Simulation summary

r2SCAN gives rhombohedral Gd2Fe17 a reflection dip wavelength λ_dip of 430 nm and a reflectance at the dip of 51 %. r2SCAN gives V3Mn4Fe (P4/mmm) a reflection dip wavelength λ_dip of 600 nm and a reflectance at the dip of 46 %. r2SCAN predicts that Zr3Se4 (Cmmm) has a reflection dip wavelength λ_dip of 490 nm and a reflectance at the dip of 18 %. r2SCAN predicts that ordered Co3Ge0.5Si0.5 (P4/mmm) has a reflection dip wavelength λ_dip of 430 nm and a reflectance at the dip of 40 %. r2SCAN+rVV10 gives BaZnBi3 (Pmn21) a reflection dip wavelength λ_dip of 470 nm and a reflectance at the dip of 46 %. r2SCAN gives Ca2PtSi2 (C2/m) a reflection dip wavelength λ_dip of 530 nm and a reflectance at the dip of 39 %. r2SCAN predicts that La2In3Sn (Pmm2) has a reflection dip wavelength λ_dip of 520 nm and a reflectance at the dip of 45 %. r2SCAN gives La3CuZn2 (P4/mmm) a reflection dip wavelength λ_dip of 670 nm and a reflectance at the dip of 57 %.